DFT results

With GGA-PBEsol, we obtain for Na2S (Pnma) a formation energy of -1.1 eV/atom. As measured, Na2S (cubic, Fm-3m) has a formation enthalpy of -372 kJ/mol (298 K).